optPBE-vdW run on Pb2CdO2ICl (#8) finished: electron band mass = 0.59 m0
DFT (r2SCAN) run on Pd3MgO6 (#65) finished: electron band mass = 1.36 m0
DFT (LDA) run on KSbSe2 (R-3m) finished: electron band mass = 0.16 m0
hybrid DFT (HSE06) run on RbBaBO3 (C2/m) finished: electron band mass = 0.56 m0